| Formula | Symmetry | Case | Functional | Remark | Result |
|---|---|---|---|---|---|
| MgHgSn2As3P | P1 | - | r²SCAN+rVV10 | doubtful: it includes the strain energy of another functional's geometry | formation energy -0.21 eV/atom |
| 2H-TaSe2 | P63/mmc | +1.12% shear strain between [1-100] and [0001] | rev-vdW-DF2 | - | lowest zone-center optical phonon frequency (negative if imaginary) 15.21 cm-1 |
| mohite (Cu2SnS3) | - | uniaxially strained by +1% along [001], zero transverse strain | MACE-MPA-0+D3(BJ) (machine-learned potential) | - | lowest zone-center optical phonon frequency (negative if imaginary) 55.66 cm-1 |
| InSbF6 | C2/m | +1.5% shear deformation between [100] and [010] | r²SCAN | - | static k value 9.7 |